Within hybrid DFT (HSE06), a two-dimensional (2D) nanosheet of Sb$_2$STe$_2$ is found to have a calculated max. energy gap near E$_F$ of 1.375 eV and a calculated HOMO-LUMO gap of 1.375 eV. Within DD-PBE0, Ga at the Al position (Ga$_\text{Al}$) in MgAlNO in Pca2$_1$ (Ga doping level: 25%) is found to have a calculated max. energy gap near E$_F$ of 5.145 eV and a calculated HOMO-LUMO gap of 5.145 eV.